Computed values

* adsorbate-free β-Si₃N₄(0001), surface N atom (bonded to 2 Si, and to W of the adsorbate; 0.3 Å below the adsorbate-free surface's top heavy atom; one of 2 alike) beside the adsorbed product of the step WF5* → WF4* + F* (earlier: WF6 dissociates at its bond to F), θ = 0.67 nm⁻²: r²SCAN on r²SCAN+rVV10 geometries (remark: the surface is metastable, as it has a lower form; the product may have lower forms) ground-state QTAIM charge of N -1.91 e, difference between the highest and lowest initial-state N 1s shifts of like atoms 0.10 eV